Calculated properties

Formula; Space group; Case; Method; Result
trigonal ordered Ta0.5Nb0.5C; P-3m1; on the lattice of TaMoC2; GGA-PBEsol; "density of states within about 0.2 eV of the Fermi level 0.681 states/eV per atom; mean Fermi velocity 3.683 10⁵ m/s"
Li2AgBi; Cmcm; -; r2SCAN meta-GGA; energy of formation -0.37 eV per atom